Simulation summary

PBEsol run on RuAl (ruthenium monoaluminide) (Pm-3m, no. 221), (110)[001] shear at a constant hydrostatic pressure of 4 GPa, other stress components relaxed, stress and strain relative to the hydrostatic state (remark: past the first instability in r2SCAN) finished: shear stress (true) at 21% applied shear strain = 19.8 GPa, shear stress (true) at 24.5% applied shear strain = 19.8 GPa, shear stress (true) at 28% applied shear strain = 19.4 GPa
r2SCAN+rVV10 run on GaN(0001), with three F for every four top Ga atoms, top Ga atom (originally bonded to 3 N and 3 F) carrying 2 CH3 (the surface has 2 F fewer), 1.40 nm² cell (remark: a state may be metastable; the polar slab has an unscreened field) finished: Bader partial charge on the gallium atom = 1.55 e, total Bader charge on the ligands = -0.63 e, Δz of the Ga atom (positive outward) = 2.85 Å, shortest Ga–surface bond length = 1.97 Å, number of remaining Ga–surface bonds = 2
r2SCAN+rVV10 run on OH-terminated amorphous SiO2 (4.1 OH nm⁻²), reaction O-H* + Ru(EtCp)2 → O-Ru(EtCp)* + EtCpH (Ru(EtCp)2 = bis(ethylcyclopentadienyl)ruthenium) at a full inhibitor layer of butyl(dimethylamino)dimethylsilane (bound by SiMe2(nBu)(NMe2) + H* → SiC6H15* + C2H7N; 2.1 per nm²), less one molecule per cell,, simulation cell cross-section 1.45 nm² (remark: an unconfirmed saddle; one patch of a glass that a learned potential made; the slab has a lower form) finished: H–C distance of the forming or breaking bond in the activated complex = 1.14 Å, Ru–O distance of the forming or breaking bond in the activated complex = 2.83 Å, O–H distance of the forming or breaking bond in the activated complex = 1.81 Å, shortest of 5 reacting Ru–C distances in the TS geometry = 2.18 Å, largest of 5 reacting Ru–C interatomic distances at the saddle point = 2.42 Å
DD-RSH-CAM run on h-boron nitride, P interstitial (remark: a lower state may be missing; this method missed its lab check on levels) finished: ZPL (h⁺ capture at q = -1) = 3.54 eV, reorganisation energy λ for hole capture by a centre of charge -1 = 0.80 eV, avg. phonon energy (h⁺ capture at q = -1) = 101 meV, lower bound on the electron–phonon coupling strength (Huang–Rhys S) for hole capture at defect charge -1 = 7.9, classical nonradiative hole-trapping barrier (defect charge -1 before capture) = 2.35 eV, luminescence band maximum for radiative capture of a hole by the defect with charge -1 = 2.74 eV
r2SCAN ΔSCF on r2SCAN+rVV10 geometries run on amorphous HfO2 with a surface OH density of 6.7 nm⁻², C atom (bonded to 2 O and C) of intact adsorbed EtCOOH, adsorbed at an areal density of 0.84/nm² (remark: not checked against measurements; one small patch, and a learned potential made the glass) finished: initial-state part of the C 1s shift (relative to C bonded to 2 O and C in gaseous EtCOOH) = 0.73 eV
r2SCAN+rVV10 run on wurtzite CoO(0001) with 5.7 bridging OH per nm² (a model of cobalt's native oxide), reaction O-H* + hexyne → O-(hexyne·H)* (hexyne = 3-hexyne), 1.40 nm² cell (remark: not checked against measurements) finished: reaction energy from the separated reactants to the adsorbed products, with the surface annealed = -1.93 eV
B2GP-PLYP-D3(BJ)//ωB97X-D3(BJ) run on the gas-phase dissociative electron attachment e⁻ + CFBr → CBr + F⁻ (remark: not checked against measurements) finished: reaction threshold energy from thermochemistry at 0 K = 1.53 eV
r2SCAN+rVV10//rev-vdW-DF2 run on Cl* on Mo(110) (remark: the same calculation in rev-vdW-DF2 missed its lab check on binding energies) finished: harmonic Gibbs free energy of adsorption at 10 Pa and 200 °C = -3.55 eV, harmonic Gibbs free energy of adsorption at 10 Pa and 300 °C = -3.34 eV, harmonic Gibbs free energy of adsorption at 10 Pa and 400 °C = -3.13 eV
rev-vdW-DF2 on r2SCAN+rVV10 geometries run on a-SiBCN containing 8 at.% H (Si28B24N54C8H10 cell), one HF molecule, single-cell bottleneck, center-to-nearest-atom distance 2.46 Å in the pristine glass, closest approach 1.97 Å between H and C (remark: not checked against measurements; the glass is a bond-switching model; for the intact gas, which may also react with the glass; the gas reacts beyond the saddle) finished: permeation barrier (highest point on the lowest-barrier path through the glass, relative to the free gas) = -0.09 eV, diffusion energy barrier ΔE_diff (top of the easiest pathway through the glass, with the lowest-energy site as zero) = 0.71 eV
HSE06-D3(BJ)//r2SCAN+rVV10 run on H-Si(111) surface with each top Si atom singly terminated, etch step (*Si)3Si• + CHF3(g) → (*Si)3SiF + CHF2(g) (the dangling bond taking F from CHF3), supercell cross-section 1.15 nm² (remark: its k-points omit Γ, so the gap may be too wide) finished: E_LUMO of the reacted slab (E_vac = 0, any gas product removed) = -3.66 eV
HSE06 run on zinc-blende SiGe, C interstitial, an ordered alloy, charge +1, spin 1/2, about C2v symmetry, nucleus: Si with 4 Ge at 2.33 to 2.41 Å, 3.49 Å from the atom with the most spin, mean of 2 alike (remark: sensitive to the k-mesh; rough, as it's sensitive to the k-mesh; the isotropic part lacks core polarization) finished: isotropic hyperfine constant a(²⁹Si) = -31.2 MHz, ²⁹Si dipolar hyperfine coupling T (A∥ = a_iso + 2T) = -4.69 MHz
r2SCAN+rVV10 run on bulk crystalline TiO2 (P42/mnm), etch reaction TiO2(s) + 4 Hhfac(g) → Ti(hfac)4(g) + 2 H2O(g) finished: overall ΔE per removed atom = -0.04 eV